Computed values

| Crystal | Symmetry | Case | Method | Remark | Seebeck coefficient at 600 K (doping 1e+18 per cm³) [μV/K] | Seebeck coefficient at 600 K (doping 1e+19 per cm³) [μV/K] | Seebeck coefficient at 600 K (doping 1e+20 per cm³) [μV/K] | Seebeck coefficient at 600 K (doping 1e+21 per cm³) [μV/K] |
|---|---|---|---|---|---|---|---|---|
| InSbSe4 | P2/m | holes | HSE06 + SOC | - | -20 | 31 | 200 | 104 |
| langasite-type Sr3Al3NbSi2O14 | - | electron carriers | r2SCAN + SOC | The electrons are so heavy that they may hop rather than move in bands, which the calculation assumes | -804 | -606 | -407 | -202 |